{"formula": "TiN", "sg": "Fm-3m", "case": "Os on N's site", "xc": "r²SCAN", "Bader charge of Os [e]": -1.42, "magnetic moment of Os [μB]": 0, "relaxation volume [Å³]": 16.1, "shortest Os-Ti distance [Å]": 2.31}